{"compound": "Ba2ZrTiO6", "space_group": "Pmm2", "system": "neutral Ti vacancy, 40-atom cell, from the pure elements", "method": "MACE-MPA-0+D3(BJ) (machine-learned potential)", "defect formation energy [eV]": 13.83}
{"compound": "TiCoNi2Al2", "space_group": "Amm2", "method": "PBEsol", "average volume per atom [Å3/atom]": 12.2}
{"compound": "trigonal lanthanum yttrium aluminum oxide La₂YAl₃O₉", "space_group": "P3̄m1, no. 164", "method": "WC", "remark": "doubtful: it includes the strain energy of another functional's geometry", "E_mix (ref. LaAlO₃ and YAlO₃, both Pm3̄m) [meV per atom]": 4.825}
{"compound": "LuZrSb", "space_group": "I4/mmm", "system": "(100) surface, 6.4 Å film", "method": "r2SCAN", "remark": "doubtful: it includes the strain energy of another functional's geometry", "γ_surf [J/m^2]": 1.38}